- Fe3Ta2Si (space group No. 194): DFT (r2SCAN) unscreened Drude plasma frequency ħω_p 2.44 eV, lowest principal unscreened plasma frequency 2.22 eV, lowest-energy plasmon 21.42 eV, solar absorptance at zero transmittance 40 %, T_vis of a 10 nm film 19 %, energy width ΔE of the hyperbolic window 0.00 eV
- IrRh4Fe5 (space group No. 123): DFT (r2SCAN) wavelength of the dip in reflectivity 570 nm, R at the reflectance dip 53 %
- CaMgZn (space group Cmcm): DFT (r2SCAN) absorption cross section per unit volume of a small sphere in water from 400 to 700 nm 25 μm²/μm³, absorption cross section per unit volume of a small sphere in water from 700 to 1350 nm 3.8 μm²/μm³
- ZnAu2AgSc4 (space group No. 166): DFT (r2SCAN) bulk modulus K 102 GPa
- BiLa3O4Br4 (space group No. 25): r²SCAN+rVV10 shifted to the HSE06 gap refractive index n along [100] at λ = 589 nm 2.23, nb(589 nm) 2.23, c-axis refractive index at 589 nm 2.16
- K2PdN4O12 (space group No. 14): r²SCAN shifted to the HSE06 gap c-axis refractive index at 589 nm 1.60, nb(589 nm) 1.66, refractive index n along [100] at λ = 589 nm 1.68
- Zn3Nb3C (space group No. 227): DFT (r2SCAN) modulus of elasticity in shear 115 GPa, Young's modulus E 284 GPa, negative ratio of transverse to axial strain 0.23, density ρ 8.04 g/cc, inverse volume compressibility 175 GPa, Ranganathan–Ostoja-Starzewski anisotropy index 0.05
- CaSrSiO4 (space group No. 11): DFT (r2SCAN) electron effective mass for density of states calculations 0.52 m_e, effective density of states in the conduction band at 300 K 9.3e+18 cm⁻³, ΔE to next CB 1.30 eV, mh* 3.4 m_e, density of states effective mass of holes 5.4 m_e, NV (300 K) 3.1e+20 cm⁻³